DFT results

crystal, symmetry, theory, density of states within about 0.4 eV of the Fermi level [states/eV per atom], spin polarisation near the Fermi level [%], largest spin moment on one atom [μB]
orthorhombic Fe2Pd4CuPt, Cmmm, vdW-DF-cx, 0.784, -41.38, 3.194